First-principles data

DFT (r2SCAN) predicts that an In atom (bonded to 6 O at 2.12 to 2.26 Å) in amorphous InGaZnO4 (quenched structure 3, no defects) (remark: such values missed their lab check, which had only other elements; a learned potential made the glass) has a ¹¹⁵In NMR quadrupolar coupling parameter C_Q of -208 MHz and a quadrupole asymmetry parameter η of 0.20. transition-state theory on HSE06-D3(BJ)//r²SCAN+rVV10 with a ωB97M-V cluster correction predicts that the etch step (*O)2SiF2 + HF(g) + iPrOH(g) → (*O)SiF3 + *OH + CH3(CH(CH3)(OH))(g) (HF breaking the Si-O back bond, with iPrOH as the proton's relay; once the site has reacted with 1 HF) on amorphous SiO2 with 4.1 OH per nm² (at the Si that starts bonded to F at 1.57, F at 1.58, O at 1.60 and O at 1.61 Å, whose 1.61 Å bond breaks, 1.45 nm² cell) (remark: r2SCAN+rVV10 missed its lab check on barriers; one patch of a glass that a learned potential made; one site of one small amorphous model; the products lie above the transition state; the surface is metastable, as it has a lower form) has a common logarithm of the rate coefficient in s⁻¹ for crossing the barrier from the adsorbed state at 25 °C of 5.0, a common logarithm of the rate coefficient in s⁻¹ for crossing the barrier from the adsorbed state at 250 °C of 8.4 and a common logarithm of the rate coefficient in s⁻¹ for crossing the barrier from the adsorbed state at 600 °C of 10.3.